Computed values

At the r2SCAN+rVV10 level, a short-circuited Mo(110)/Hf$_{0.5}$Zr$_{0.5}$O$_2$(001)/Mo(110) capacitor with a polar Pca2_1 film (8 cation planes thick, ordered alloy, bcc Mo strained to fit the film, abrupt single-domain model, polarization counted from cubic fluorite, with W in place of all the outermost cations and 1 O added for each outermost cation at its top interface) (remark: not checked against measurements) shows an interface-averaged electron Schottky barrier in the up-polarized state minus that in the down-polarized state of -0.31 eV, an energy difference between the two polarisation directions (upward minus downward) of -0.49 J/m² and a top-contact voltage for zero energy difference between opposite polarizations, to linear order of 0.50 V.